Computed values

| Formula | Space group | Case | Method | Remark | Quadrupole coupling eQVzz/h of ⁶⁹Ga [MHz] | Net spin on the atom (in its Voronoi cell) [electrons] |
|---|---|---|---|---|---|---|
| wurtzite gallium nitride | - | O(N)–V(Ga) center, charge -1, spin 1/2, about C1 symmetry, nucleus: Ga with 4 N at 1.95 to 1.96 Å, 3.49 Å from the atom with the most spin | DD-PBE0 on HSE06 geometries | - | 2.21 | -0.001 |
| IGZO (InGaZnO₄) | P2/m | Ga(Zn)–Zn(Ga) center, Ga and Zn ordered in rows, charge +1, spin 1/2, about C1 symmetry, nucleus: Ga with 5 O at 1.88 to 2.01 Å, 1.95 Å from the atom with the most spin | DD-PBE0 on HSE06 geometries | - | 23.5 | -0.011 |
| beta-gallium oxide | C2/m | Gaᵢ, charge +2, spin 1/2, about Cs symmetry, nucleus: Ga with 4 O at 1.82 to 2.13 Å and 1 Ga at 2.49 Å, part of the defect and with the most spin | PBEsol on HSE06 geometries | this charge is never the stable one | -21.5 | 0.216 |